DFT results

PBE0 gives the hydrogen–magnesium complex (H_i–Mg_Si) in α-quartz O2Si (remark: the host may rearrange around Mg_Si–H_i(+2); the host may rearrange around Mg_Si–H_i(+1)) a (2+/+) level relative to the valence band maximum of 0.79 eV.
HSE06 hybrid DFT predicts that a substitutional nitrogen impurity at the oxygen site in kyanite-type Al2GeO5 (site 2i at 0.25 0.51 0.73) (remark: further charges may be stable) has a (0/-) level relative to the valence band maximum of 2.99 eV and a (0/-) level's depth below the conduction band minimum of 3.05 eV.
HSE06 hybrid DFT gives the vacancy–vacancy complex (v_Se–v_Se) in 2H-Se2W (remark: at or just beyond a band edge in HSE06) a (-/2-) level relative to the valence band maximum of 1.50 eV and a (-/2-) level's depth below the conduction band minimum of -0.06 eV.
r²SCAN with HSE06 band edges gives a substitutional arsenic impurity at the selenium site in B2BaSe6 (space group Cmce, #64) (site 16g at 0.21 0.19 0.59) a (+/0) level relative to the valence band maximum of 0.74 eV, a (+/0) level's depth below the conduction band minimum of 1.97 eV, a (0/-) level relative to the valence band maximum of 1.16 eV and a (0/-) level's depth below the conduction band minimum of 1.56 eV.
HSE06 hybrid DFT gives a missing silicon atom in CaO7Si2Zr (space group C2, #5) (remark: further charges may be stable) a (2-/4-) level relative to the valence band maximum of 3.40 eV and a (2-/4-) level's depth below the conduction band minimum of 3.19 eV.
r²SCAN+rVV10 with HSE06 band edges gives a hydrogen interstitial in 1T-S2Ti (space group P-3m1, #164) a (+/0) level relative to the valence band maximum of 0.62 eV and a (+/0) level's depth below the conduction band minimum of 0.00 eV.
HSE06 hybrid DFT gives interstitial H in SrGa2As2O7 (space group R32) (remark: The perfect crystal gains by a distortion that a defect or a carrier set off in another calculation, so it is probably unstable at 0 K, and these numbers are for the undistorted form) a (+/-) level relative to the valence band maximum of 3.49 eV and a (+/-) level's depth below the conduction band minimum of 1.89 eV.
r²SCAN+rVV10 with HSE06 band edges gives a substitutional sulfur impurity at the oxygen site in I2OTa (space group C2/m, #12) a (0/-) level relative to the valence band maximum of 1.59 eV and a (0/-) level's depth below the conduction band minimum of 0.09 eV.
r²SCAN with HSE06 band edges gives interstitial Zn in Ba2ZnO3 (space group C2/c) (remark: further charges may be stable) a (2+/0) level relative to the valence band maximum of 2.97 eV and a (2+/0) level's depth below the conduction band minimum of 1.44 eV.
HSE06 hybrid DFT predicts that a substitutional nitrogen impurity at the selenium site in Ge2Se5Sr2 (space group P21/c, #14) (site 4e at 0.1 0.09 0.94) (remark: further charges may be stable) has a (+/-) level relative to the valence band maximum of 0.44 eV and a (+/-) level's depth below the conduction band minimum of 1.70 eV.
r²SCAN with HSE06 band edges predicts that a substitutional lithium impurity at the magnesium site in CsH3Mg (space group R-3m, #166) (site 6c at 0 0 0.38) has a (+/-) level relative to the valence band maximum of 2.02 eV and a (+/-) level's depth below the conduction band minimum of 1.65 eV.
r²SCAN with HSE06 band edges predicts that a native nitrogen interstitial in N3WY (space group P21/m, #11) (remark: further charges may be stable) has a (-/3-) level relative to the valence band maximum of 2.13 eV and a (-/3-) level's depth below the conduction band minimum of 0.26 eV.